DFT results

[PBEsol] CaFe₄Al₈ (space group #12), neutral nitrogen interstitial, 26-atom supercell, referenced to the pure elements: ΔEf = -0.96 eV
[r2SCAN] NaLiSiH₆ (space group #149), neutral sodium on the silicon site, 72-atom supercell, referenced to the pure elements: ΔEf = 6.98 eV
[LDA] Sc₄In₂AlN₇ (space group #44), neutral nitrogen vacancy (site 2 of 7), 28-atom supercell, referenced to the pure elements (remark: doubtful: it includes the strain energy of another functional's geometry): ΔEf = 3.36 eV
[LAK] Mg₂Cd₃HgS₆ (space group #8), neutral sulfur vacancy (next to 3 Cd and 1 Mg), 36-atom supercell, referenced to the pure elements (remark: doubtful: it includes the strain energy of another functional's geometry): ΔEf = 2.85 eV
[rev-vdW-DF2] Ba₂BiNbO₆ (space group #146), neutral native barium interstitial, 30-atom supercell, referenced to the pure elements (remark: doubtful: it includes the strain energy of another functional's geometry): ΔEf = 2.43 eV
[OFR2] Mo₆PtAl (space group #115), neutral aluminum on the platinum site, 32-atom supercell, referenced to the pure elements (remark: doubtful: it includes the strain energy of another functional's geometry): ΔEf = -0.48 eV
[r2SCAN] Cs₂Li₂ZrSe₄ (space group #21), neutral cesium vacancy, 36-atom supercell, referenced to the pure elements: ΔEf = 3.85 eV
[HSE06] SrZn₃Sb₃ (space group #148), neutral strontium vacancy, 28-atom supercell, referenced to the pure elements (remark: doubtful: it includes the strain energy of another functional's geometry): ΔEf = 3.90 eV
[PET-OMAD-S (machine-learned potential)] Sr2Ag3Zn4Sn (space group P-4m2), neutral Ag vacancy (4-fold site), 30-atom cell, from the pure elements: ΔEf = 0.70 eV
[TM] In3Al5P8 (space group R3m), neutral Al interstitial, 48-atom cell, from the pure elements (remark: doubtful: it includes the strain energy of another functional's geometry): ΔEf = 2.93 eV
[PET-MAD-S 1.6 (machine-learned potential)] WRh₇ (space group #225), neutral boron interstitial, 32-atom supercell, Rh-rich conditions: ΔEf = -0.20 eV
[r2SCAN] AuAg12Sn3 (space group Amm2), neutral Ag vacancy (site 4 of 7), 32-atom cell, from the pure elements: ΔEf = 0.44 eV
[r2SCAN] zinc-blende InAs (space group F-43m), neutral H interstitial, 32-atom cell, As-rich (remark: doubtful): ΔEf = 1.38 eV
[BEEF-vdW] Sr₄Zn₃Si (space group #25), neutral zinc vacancy (site 3 of 3), 32-atom supercell, referenced to the pure elements (remark: doubtful: it includes the strain energy of another functional's geometry): ΔEf = 0.67 eV
[PBEsol] LaRuSn (space group #12), neutral ruthenium vacancy, 36-atom supercell, referenced to the pure elements: ΔEf = 0.24 eV
[HSE06] V₆AlSn (space group #200), neutral aluminum vacancy, 32-atom supercell, referenced to the pure elements (remark: doubtful: it includes the strain energy of another functional's geometry): ΔEf = 3.94 eV